La3ScTe6Y2 (C2/m, no. 12), neutral Y vacancy defect, 36-site supercell
functional: DFT-HSE06
density of states within about 0.4 eV of the Fermi level: 0.502 states/eV per atom

Ag4Al6Ca (P-6m2, no. 187), Cu replacing Ag (9-fold site), sublattice concentration 1/12
functional: DFT-HSE06
density of states within about 0.4 eV of the Fermi level: 0.247 states/eV per atom

Cl12Sc7 (R-3, no. 148)
functional: vdW-DF-cx
density of states within about 0.4 eV of the Fermi level: 0.688 states/eV per atom

Zr7CN6 (C2/m), neutral Zr vacancy (site 3 of 4), 42-atom cell
functional: DFT-HSE06
density of states within about 0.4 eV of the Fermi level: 0.234 states/eV per atom

Hf3N8Sc2WY (C2/m, no. 12)
functional: DFT-r2SCAN
density of states within about 0.4 eV of the Fermi level: 0.293 states/eV per atom
energy of mixing from Sc3WHf3N8 and Y3WHf3N8 in the R-3m structure: 16.90 meV/atom

Si3Sn (P3m1, no. 156), neutral Sn vacancy defect (site 2 of 3), 36-site supercell
functional: HSE12
density of states within about 0.4 eV of the Fermi level: 0.154 states/eV per atom

Al2HfZn (P4/mmm, no. 123), Cd replacing Zn, sublattice concentration 1/8
functional: DFT (LDA)
density of states within about 0.4 eV of the Fermi level: 0.268 states/eV per atom

CoPdAu2Ni3 (Imm2)
functional: HISS
remark: doubtful: the cells may be in different spin or electronic states, so their differences needn't come from the stated change
density of states within about 0.4 eV of the Fermi level: 0.250 states/eV per atom
spin polarisation near the Fermi level: -17.41 %

RuZn6 (Fm-3m, no. 225)
functional: DFT-PBEsol
density of states within about 0.4 eV of the Fermi level: 0.354 states/eV per atom

Hf3N7Zr4 (C2/m, no. 12), neutral Hf vacancy defect (site 2 of 2), 42-site supercell
functional: DFT-r2SCAN
density of states within about 0.4 eV of the Fermi level: 0.280 states/eV per atom

B2CoIr5Mg2 (P4/mbm, no. 127), neutral Ir vacancy defect (4-fold site), 40-site supercell
functional: DFT-PBEsol
density of states within about 0.4 eV of the Fermi level: 0.561 states/eV per atom
spin polarisation near the Fermi level: -23.80 %
net spin moment of the cell: 8.963 μB
largest spin moment on one atom: 1.774 μB

Ge4Ni3Pt (Pm, no. 6)
functional: DFT-r2SCAN
density of states within about 0.4 eV of the Fermi level: 0.314 states/eV per atom

Mg3Rh4V (R-3m, no. 166), Cu replacing Rh (next to 7 Mg, 6 Rh and 1 V), sublattice concentration 1/16
functional: DFT-HSE06
density of states within about 0.4 eV of the Fermi level: 0.325 states/eV per atom

Ca5Au2 (P-1), Hf substituting for Ca (3-fold site), 1 in 20
functional: DFT-PBEsol
density of states within about 0.4 eV of the Fermi level: 0.885 states/eV per atom

Heusler AlCo2Zr, Hf replacing Zr, sublattice concentration 1/8
functional: DFT-r2SCAN
density of states within about 0.4 eV of the Fermi level: 0.417 states/eV per atom
spin polarisation near the Fermi level: 61.02 %
net spin moment of the cell: 8.002 μB
largest spin moment on one atom: 0.798 μB

Ge2Hf3 (P4/mbm, no. 127), Ca replacing Hf (4-fold site), sublattice concentration 1/18
functional: rev-vdW-DF2
density of states within about 0.4 eV of the Fermi level: 0.628 states/eV per atom